## Mn3FeS6 (Pm)
HSE results
volume per atom: 18.8 Å³ per atom